| compound | system | functional | remark | result |
|---|---|---|---|---|
| near-interface oxygen interstitial in SiO2/Si(001) model 3 | distance 2.4 Å into a-SiO2 from interface 1, bonding: 2 Si (charge 0), 2 Si (charge -2), EF = VBM of Si, referenced to O2 molecules | HSE06 hybrid DFT | one site in one model; its depth differs with its charge; not checked against measurements | E^f (q = -2) 2.76 eV |
| SiF adsorbed on Si-terminated ZrSi2(021) (c < a < b) | - | optB88-vdW//rev-vdW-DF2 | the same calculation in rev-vdW-DF2 missed its lab check | formation energy relative to HF(g), SiH4(g) and H2(g) -1.85 eV |
| Al(N(CH3)2)F on the Al-terminated Ni2Al3(10-11) surface | - | RPBE//rev-vdW-DF2 | the same calculation in rev-vdW-DF2 missed its lab check | formation energy relative to Al(s), CH4(g), NH3(g), HF(g) and H2(g) -0.19 eV |
| atomic Si adsorbed on Si-terminated tetragonal WSi2(112) precovered with 4.8 Cl per nm² | A = 1.24 nm² | RPBE//rev-vdW-DF2 | the same calculation in rev-vdW-DF2 missed its lab check on clean surfaces | E_form using SiH4 gas and H2 gas as references 0.09 eV; adsorption energy difference from the bare surface (positive if weaker) 0.04 eV |